Simulation summary

At the r2SCAN level, Zr<sub>2</sub>CuZn<sub>3</sub> (Pmm2) shows a mean net atomic charge of Zr from Bader analysis of 1.42 e, a mean net atomic charge of Cu from Bader analysis of -0.85 e and a mean net atomic charge of Zn from Bader analysis of -0.66 e.
At the r2SCAN level, Hf<sub>2</sub>Fe<sub>3</sub>Ru (P6<sub>3</sub>/mmc) shows a mean net atomic charge of Hf from Bader analysis of 1.41 e, a mean net atomic charge of Fe from Bader analysis of -0.44 e and a mean net atomic charge of Ru from Bader analysis of -1.50 e.
According to r2SCAN, Y<sub>2</sub>FePdC (P4/mmm) has a mean net atomic charge of Y from Bader analysis of 1.73 e, a mean net atomic charge of Fe from Bader analysis of 0.04 e, a mean net atomic charge of Pd from Bader analysis of -1.62 e and a mean net atomic charge of C from Bader analysis of -1.86 e.
According to r2SCAN, aluminogermanate sodalite Li<sub>4</sub>Al<sub>3</sub>Ge<sub>3</sub>O<sub>12</sub>Cl has a mean net atomic charge of Li from Bader analysis of 0.91 e, a mean net atomic charge of Al from Bader analysis of 2.57 e, a mean net atomic charge of Ge from Bader analysis of 2.49 e, a mean net atomic charge of O from Bader analysis of -1.49 e and a mean net atomic charge of Cl from Bader analysis of -0.90 e.
According to r2SCAN+rVV10, Sb<sub>2</sub>S<sub>3</sub> (antimony trisulfide) (C2/m) has a mean net atomic charge of Sb from Bader analysis of 1.26 e and a mean net atomic charge of S from Bader analysis of -0.84 e.
According to r2SCAN, YNbNi (Pmmn) has a mean net atomic charge of Y from Bader analysis of 1.45 e, a mean net atomic charge of Nb from Bader analysis of 0.19 e and a mean net atomic charge of Ni from Bader analysis of -1.65 e.
According to r2SCAN, Y6SnSe2S3 (C2/m) has a mean net atomic charge of Y from Bader analysis of 1.71 e, a mean net atomic charge of Sn from Bader analysis of -1.94 e, a mean net atomic charge of Se from Bader analysis of -1.55 e and a mean net atomic charge of S from Bader analysis of -1.75 e.
According to r2SCAN+rVV10, Ca3Sb4 (Cmcm) has a mean net atomic charge of Ca from Bader analysis of 1.39 e and a mean net atomic charge of Sb from Bader analysis of -1.05 e.
According to r2SCAN, CoNi<sub>6</sub>Rh (P4/mmm) has a mean net atomic charge of Co from Bader analysis of 0.23 e, a mean net atomic charge of Ni from Bader analysis of 0.02 e and a mean net atomic charge of Rh from Bader analysis of -0.33 e.
At the r2SCAN level, BaSrAg2 (Amm2) shows a mean net atomic charge of Ba from Bader analysis of 1.12 e, a mean net atomic charge of Sr from Bader analysis of 1.27 e and a mean net atomic charge of Ag from Bader analysis of -1.19 e.
According to r2SCAN, Nd<sub>6</sub>N<sub>3</sub>S<sub>4</sub>Br (Pnma) has a mean net atomic charge of Nd from Bader analysis of 1.91 e, a mean net atomic charge of N from Bader analysis of -1.74 e, a mean net atomic charge of S from Bader analysis of -1.37 e and a mean net atomic charge of Br from Bader analysis of -0.77 e.
At the r2SCAN level, Sr<sub>3</sub>TiRuO<sub>7</sub> (I4mm) shows a mean net atomic charge of Sr from Bader analysis of 1.61 e, a mean net atomic charge of Ti from Bader analysis of 2.31 e, a mean net atomic charge of Ru from Bader analysis of 1.85 e and a mean net atomic charge of O from Bader analysis of -1.28 e.